{"compound": "surface-hydroxylated m-HfO2(-111) (2.3 OH_t and 2.3 OH_br per nm²)", "system": "O atom (in H3OSi; bonded to H and Si, and to Hf of the surface) of the adsorbed product of the step O-SiH2(NHtBu)* + H2O → O-SiH2(OH)* + tBuNH2 (earlier: SiH2(NHtBu)2 binds at O-H and loses NHtBu as tBuNH2), adsorbed at a surface density of 0.76 × 10¹⁴ per cm²", "method": "r²SCAN on r²SCAN+rVV10 geometries", "remark": "the product may have lower forms", "Bader charge of O (ground state) [e]": -1.42, "Bader charge of O (with the core hole, counting its charge) [e]": -1.02, "adsorbate's gain of Bader electrons with the core hole (which overstates the charge transfer)": 0.22}